Calculations on Al(CH3)2Cl* → Al(CH3)2* + Cl* on Al/Co-terminated CoAl(110) with 6.6 preadsorbed CH3 per nm² (slab area 0.91 × 10⁻¹⁴ cm² per cell) with r2SCAN+rVV10//rev-vdW-DF2 (remark: this method puts whole depositions too far uphill; the layer rearranges into a higher form than its reference, and a lower one may exist; an adsorbed state may be short-lived; the slab's lower magnetic state isn't used) yield a ΔE_rxn (species adsorbed separately) of 0.35 eV.
Calculations on the etch step Br(g) → Br (on its neighbour Ge), with none of the surface's bonds parted (the first reaction of Br• near the Ge-Ge back bond of (*Ge)GeBr3; once the site has reacted with 2 HBr) on Ge(100)-(2×1):H with one H on each dimer atom (periodic surface cell, 1.28 nm² in area) with HSE06-D3(BJ)//r2SCAN+rVV10 (remark: not checked against measurements; its electronic state is in doubt; without the halogen atom's spin-orbit coupling) yield a reaction energy ΔEr from the isolated reactants to the product of -0.71 eV.
With rev-vdW-DF2, we obtain for the reaction NH3* + O* → NH2* + OH* on the Si/Ti-terminated Ti5Si3(0001) surface (remark: not checked against measurements; the program warned about an electronic state; an adsorbed atom has sunk below the surface) a ΔE_rxn (species adsorbed separately) of 0.80 eV.
With r2SCAN+rVV10//rev-vdW-DF2, we obtain for the reaction CH3CH2I* → C2H5* + I* on Mo(110) precovered with 1.8 CH2CHCHCH2 per nm² (1.12 nm² cell) (remark: not checked against measurements; the layer has a lower arrangement that the search missed) a ΔE_rxn (species adsorbed separately) of -2.37 eV.
With optB88-vdW//rev-vdW-DF2, we obtain for the reaction Al(N(CH3)3)* → Al* + N(CH3)3* on Al/Cu-terminated η2-CuAl(001) (axes b < c < a) (remark: this method puts whole depositions too far uphill) a ΔE_rxn (species adsorbed separately) of -0.16 eV.
With HSE06-D3(BJ)//r2SCAN+rVV10, we obtain for the etch step (*NH)2(*O)Si(OH) + H2O(g) → (*NH)2Si(OH)2 + *OH (H2O breaking the Si-O back bond) on a-Si2N2O slab carrying 1.7 NH2, 3.4 OH and 3.4 NH per nm² of surface (at the silicon atom that originally has 1.62 and 1.66 Å Si-O bonds and 1.70 and 1.73 Å Si-N bonds, losing the 1.66 Å bond, 1.18 nm² per cell) (remark: not checked against measurements; its edge-sharing tetrahedra may be unusually reactive; one patch of a glass that a learned potential made; one site of one small amorphous model; the surface is metastable, as it has a lower form) an energy of the product state with respect to the non-interacting reactants of -0.41 eV.
Calculations on the reaction Si-O + NH3 → Si-NH2 + H-O of one molecule with one Si-O bond in amorphous Si44O66 (SiOₓ, x = 1.5) (for a single 1.63 Å bond selected for its low transition-state energy, attacked Si coordinated by 3 O and 1 Si, leaving O by 2 Si, Si–O–Si angle 157°) with r2SCAN+rVV10 (remark: this method missed its lab check on reaction energies; the glass is a bond-switching model) yield a reaction energy ΔE referenced to the isolated molecule and the bare glass, negative if favorable of 0.57 eV.
With HSE06-D3(BJ)//r2SCAN+rVV10, we obtain for the reaction H2O → OH* + H* (dissociative adsorption) on unpassivated Si(100) with a p(2×2) buckled-dimer reconstruction (simulation box cross-sectional area: 1.18 nm2) (remark: not checked against measurements; the path was followed in a higher electronic state) a ΔE from reactants at infinite separation to product of -2.41 eV.